Calculations on B2 AlIr (space group Pm-3m) with PBEsol yield an average volume per atom of 13.4 Å³ per atom.
Calculations on CaMnCr4Se8 (space group F-43m) (-0.5% uniaxial strain along [111]) with r2SCAN yield a min. optical phonon freq. at Γ (imag. as negative) of 81.76 cm-1.